Simulation summary

ZrO₂ in the tetragonal P42/nmc phase with 3.12% calcium and 6.25% niobium substitution on the cation sublattice, zero stress, one Zr₂₉Nb₂CaO₆₄ special quasirandom structure (SQS) by PBEsol (remark: the same calculation in r2SCAN+rVV10 missed its lab check) -> mean static dielectric constant at fixed strain 46.0, minimum principal static dielectric constant (clamped, constant strain) 22.1, second-largest principal static permittivity at constant strain 55.7, largest principal static dielectric constant at fixed strain 60.1
amorphous InGaZnO4 of low density (5.53 g/cm³), In atom (bonded to 5 O at 2.03 to 2.16 Å), defect-free, quenched sample 8 by LAK on r2SCAN geometries (remark: such values missed their lab check, which had only other elements; a learned potential made the glass; the sign means little, as η is near 1) -> ¹¹⁵In NQCC (C_Q) -194 MHz
gas-phase dissociative electron attachment e⁻ + WCp2H2 → WCp2H + H⁻ by B2GP-PLYP-D3(BJ)//ωB97X-D3(BJ) (remark: not checked against measurements) -> 0 K thermochemical threshold energy 2.62 eV
δ-Ni₂Si(100) slab in which one Si atom 3.1 Å below the Ni-terminated surface is replaced by Pt, axes chosen so that b < a < c by RPBE on rescaled rev-vdW-DF2 geometries (remark: the same calculation in rev-vdW-DF2 missed its lab check on pure metals; a whole plane shifted sideways, so it may depend on the slab's size) -> impurity segregation energy, E(this site) − E(same site type 3.5 Å deep) -0.11 eV
Mo (molybdenum) in Im3̄m, Si dissolved by RPBE on r2SCAN geometries (remark: the same calculation in r2SCAN missed its lab check on differences between solutes) -> Q_vac (equilibrium, from the most stable site) 3.86 eV
Ta_Al defect 2.7 Å beneath the Al-terminated (110) surface of γ-TiAl, indices in the basis of the four-atom cell's lattice vectors by RPBE on rescaled rev-vdW-DF2 geometries (remark: the same calculation in rev-vdW-DF2 missed its lab check on pure metals) -> substitution energy E_sub (Ta on the Al site, elemental solid reference states) 1.08 eV, impurity segregation energy, E(this site) − E(same site type 5.5 Å deep) 0.08 eV
the gas-phase reaction Al(CH3)ClI → AlCl + CH3I by r2SCAN+rVV10//PBE0-D3(BJ) (remark: not checked against measurements) -> ΔH_298K of reaction 280.8 kJ mol⁻¹
a-InGaZnO (In:Ga:Zn = 3:1:2), O atom (bonded to 1 In, 1 Ga and 1 Zn; 3.17 Å from the defect) at an O vacancy (charge +2; the missing O was bonded to 3 In and 1 Zn; nearest metals In at 2.4 Å, In at 2.5 Å, In at 2.6 Å, Zn at 2.8 Å and In at 3.5 Å) by LAK on r2SCAN geometries (remark: such values missed their lab check; a learned potential made the glass) -> C_Q (e²qQ/h) of ¹⁷O -3.30 MHz
wurtzite AlN with In on 50% of the cation sites, stress-free, one quasi-random Al24In24N48 cell, single domain by LDA (remark: the same calculation in r2SCAN+rVV10 missed its lab check) -> piezoelectric charge coefficient (d33) 6.5 pm/V, piezoelectric charge coefficient (d31) -3.1 pm/V, piezoelectric charge coefficient (d15) -5.7 pm/V, effective piezoelectric coefficient d33,f of a clamped film along c 4.39 pm/V
C₂H₄ at the mono-H-terminated Si(111) surface, one H per topmost Si, associative (non-dissociative) adsorption at 0.87 nm⁻² by HSE06-D3//r2SCAN+rVV10 (remark: not checked against measurements; at best metastable, as a reacted form is lower in r2SCAN+rVV10) -> adsorption energy, defined as E(adsorbate/surface) − E(surface) − E(free adsorbate) -0.19 eV
InAs (space group F-43m) doped with 2.8×10²⁰ cm⁻³ Be occupying 1.56% of the In sublattice, ordered neutral dopants, r2SCAN+rVV10 lattice parameters of the pristine host, spin-orbit coupling neglected by LAK on r2SCAN geometries (remark: the same calculation in HSE06 missed its lab check) -> Burstein–Moss shift ΔE_BM (undoped host, rigid bands, same hole concentration) 0.239 eV, optical effective mass of the undoped host at the same hole concentration in the rigid-band approximation 0.482 mₑ, unscreened Drude plasma frequency of the pure host with equivalent rigid-band hole doping 0.891 eV
the gas-phase ion-pair formation e⁻ + SH(OMe) → SH⁻ + OCH3⁺ (rearranged) + e⁻ by ωB97M-V//ωB97X-D3(BJ) (remark: not checked against measurements) -> 0 K thermochemical threshold energy 7.44 eV
Ti_4/1T-HfS₂ (monolayer), no chemical reaction with the support by HSE06+D3(BJ)//r2SCAN+rVV10 (remark: the same calculation in r2SCAN+rVV10 missed its lab check) -> energy of the heaped or upright form less the flat-lying form 0.18 eV
3C-SiC (space group F-43m) doped with 3.0×10²¹ cm⁻³ Bi occupying 6.25% of the Si sites, non-SOC calculation, ordered array of neutral impurities, host at its undoped r2SCAN lattice constants by LAK on r2SCAN geometries (remark: the same calculation in HSE06 missed its lab check) -> calculated E_g(charged) − E_g(neutral) for the undoped host with as many extra electrons in jellium -0.103 eV, conductivity effective mass of the undoped host with an equal electron concentration in jellium 0.414 mₑ, unscreened free-carrier plasma energy of the undoped crystal with as many electrons and a uniform neutralising background 3.17 eV
SiBr3I adsorbed on Mo/Si-terminated tetragonal MoSi2(110) by detailed balance with unit sticking on rev-vdW-DF2 (remark: this method missed its lab check on binding energies) -> log10 of the rate constant for desorption in s⁻¹ at 200 °C -11.6, log10 of the rate constant for desorption in s⁻¹ at 300 °C -6.7, log10 of the rate constant for desorption in s⁻¹ at 400 °C -3.3
platinum (110) surface, bare before adsorption, with 4.6 × 10¹⁴ Cl atoms/cm² adsorbed, reaction Cl(g) → Cl(surface), 0.87 nm² surface cell by rev-vdW-DF2//r2SCAN+rVV10 (remark: r2SCAN+rVV10 missed its lab check; its electronic state is in doubt; r2SCAN+rVV10's magnetism here may be an artefact) -> mean differential reaction energy over the range from zero to this coverage -3.41 eV
wurtzite GaN in P63mc, Ge on N's site, charge +2, spin 3/2, about C3v symmetry by PBEsol on HSE06 geometries -> net unpaired spin on all gallium atoms combined 0.62 electrons, net unpaired spin on all germanium atoms combined 1.13 electrons, net unpaired spin on all nitrogen atoms combined 1.25 electrons
ScF₂(H₂O)–OSc(OH)₂(H₂O) + H2O (aqueous Sc–O cleavage, Sc₂O₃ cluster model), hydrolysis in pure water, 3 additional explicit water molecules by ωB97M-V/SMD//B3LYP-D4 (remark: this method missed its lab check; the metal has fewer neighbors than in many solids, so may react far more easily than its film; the metal may hold too few waters; ωB97M-V's barriers on metals are below measured ones; forms with a further bridge, which can be much lower, were left out) -> ΔE‡_elec(gas) contribution to ΔG‡ (25 °C) 63.1 kJ mol⁻¹, ΔΔG‡_solv (continuum model, 25 °C) -10.5 kJ mol⁻¹, zero-point energy contribution to the Gibbs free energy of activation at 25 °C 1.0 kJ mol⁻¹, thermal enthalpy component of the free energy barrier at 25 °C -3.6 kJ mol⁻¹, contribution of the entropy of activation to ΔG‡ at 25 °C (−TΔS‡) 6.7 kJ mol⁻¹
(110)-oriented rock-salt MgO/BeO superlattice, 3:1 cation layers per repeat, no external stress by r2SCAN+rVV10 (remark: not checked against measurements) -> E − [0.75 E(rs-MgO) + 0.25 E(wz-BeO)] 255.0 meV per formula unit
gaseous CrI2⁻, anion of: chromium diiodide by ωB97M-V//ωB97X-D3(BJ) -> spin multiplicity of the ground state 6
a-InGaZnO (In:Ga:Zn = 3:1:1), Zn atom (bonded to 4 O; 2.54 Å from the defect) at interstitial H (charge -1; as a hydroxyl; nearest metals Zn at 2.5 Å, Ga at 2.5 Å, Zn at 2.5 Å, In at 2.6 Å and In at 2.8 Å) by HSE06 on r2SCAN geometries (remark: such values missed their lab check; a learned potential made the glass; it may ionize in a larger cell; metals trap two of the electrons, and in HSE06 such forms are almost never as stable as charge +1; includes a lasting rearrangement of the glass) -> ⁶⁷Zn quadrupole coupling constant (C_Q) -24.1 MHz
amorphous Si3N4 with 4.3 F and 4.3 NH per nm², etch step (*N)2SiF2 + H2O(g) → (*N)SiF2(OH) + *NH (H2O breaking the Si-N back bond; once the site has reacted with 1 HF), reactant-state bonds at one Si centre: r(Si–F) = 1.58/1.58 Å, r(Si–N) = 1.73/1.74 Å, cell area = 1.16 nm² by r2SCAN+rVV10 (remark: this method missed its lab check on barriers; its edge-sharing tetrahedra may be unusually reactive; one patch of a glass that a learned potential made; one site of one small amorphous model; the surface is metastable, as it has a lower form) -> intrinsic barrier from the adsorbed state 1.45 eV, TS energy relative to separated reactants 0.92 eV, E_a,rev 1.68 eV
gaseous MnCl(CO)3⁻, doublet, anion of: tricarbonylchloromanganese by r2SCAN-D4//ωB97X-D3(BJ) -> E_elec(S = 3/2) − E_elec(S = 1/2) 0.65 eV
HfZrO₄ (HZO) in Pc, Fe replacing Hf, atomically ordered alloy, global-minimum geometry for each charge state q by r2SCAN (remark: not checked against measurements) -> (-1/-2) defect level above the top of the valence band 2.94 eV, pressure coefficient of ε(-1/-2) − E_V 26 meV/GPa, rate of change with pressure of E_C − E_T for the (-1/-2) level -13 meV/GPa
gaseous OCH3⁻, singlet, anion of: methoxy radical by ωB97X-D3(BJ) -> zero-point energy 0.971 eV, lowest vibrational frequency in the harmonic approximation 1165 cm-1, harmonic wavenumber of the highest-frequency mode 2660 cm-1
monoclinic hafnia in P2₁/c, complex formed by Ti replacing Hf and F at an interstitial site, lowest-energy configuration for each charge state by HSE06 (remark: the supercell may bias an open shell's anisotropy; not checked against measurements) -> minimum principal component of the elastic dipole tensor, charge state -2, Fermi level at the valence band maximum (positive for expansion) -0.7 eV, middle principal elastic dipole moment at charge -2, Fermi level at VBM (sign convention: positive expands the crystal) -0.1 eV, maximum eigenvalue of the elastic dipole tensor P_ij for q = -2 and E_F = E_VBM (positive = expansive) 5.0 eV
(Y, Ta) co-doped monoclinic ZrO₂ (P21/c) with 6.25% Y and 6.25% Ta on the cation sites, coherent with the (001) plane of the polar phase at +2% biaxial strain, in its own most stable orientation, one SQS supercell (Zr₂₈Y₂Ta₂O₆₄) by r2SCAN+rVV10 (remark: not checked against measurements) -> mean static dielectric constant at fixed strain 20.0, strain-clamped static permittivity along the film normal, with both the long axis and the twofold axis in the plane of the film 22.7, direction-averaged optical permittivity 4.84, minimum principal static dielectric constant (clamped, constant strain) 16.6, second-largest principal static permittivity at constant strain 20.5, largest principal static dielectric constant at fixed strain 22.8
polar o-phase of ZrO₂ (Pca2₁), biaxially strained (0%) (011) film, monodomain state, direction 1 the long axis and direction 3 the polar axis, with P measured from fluorite by r2SCAN+rVV10 (remark: not checked against measurements) -> stiffness matrix element C11 379 GPa, stiffness matrix element C22 389 GPa, stiffness matrix element C33 375 GPa, stiffness matrix element C23 126 GPa, stiffness matrix element C13 111 GPa, stiffness matrix element C12 148 GPa
a-SiO₂ (4.1 OH/nm²), reaction O-H* + WF6 → O-WF5* + HF, 1.45 nm² supercell by r2SCAN+rVV10 (remark: not checked against measurements; one patch of a glass that a learned potential made; the slab has a lower form) -> energy of the adsorbed products relative to the separated reactants -0.10 eV, reaction energy from the separated reactants to the separated products 0.13 eV, energy cost of desorbing the volatile by-product 0.23 eV
pristine bixbyite Y₂O₃(111) surface, ligand transfer O* + SOCl2 → O-SOCl* + Cl*, which hands Cl to a top Y atom (originally bonded to 5 O), 1.94 nm² surface cell by r2SCAN+rVV10 -> new chlorine–yttrium bond length in the product 3.11 angstrom, new sulfur–oxygen bond length in the product 1.56 angstrom
gas-phase dissociative ionization e⁻ + Ru(dmae)2 → Ru(dmae) + dmae⁺ (rearranged) + 2 e⁻, dmae: 2-dimethylaminoethoxo by PBE0-D3(BJ)//ωB97X-D3(BJ) (remark: not checked against measurements; a ground state's spin is unsure) -> 0 K thermochemical threshold energy 10.04 eV
(314̄1) TB in h.c.p. Zr by r2SCAN (remark: r2SCAN puts another bulk phase lower; a lower structure may exist; may depend on the cell's size; the boundary is a wide layer) -> distance from the center of the largest interstitial hole to the nearest nucleus 2.27 angstrom